First-principles data

DFT-PBE run on Sn3GeSi2N8 (space group Pm), +1% uniaxial strain along [001] finished: a-axis length = 8.195 Å, b = 3.196 Å, length of lattice vector c = 8.426 Å, theoretical density = 5.108 g/cm3, mean nearest-neighbor separation = 1.857 Å, shortest Ge–neighbor distance in the first coordination shell = 1.835 Å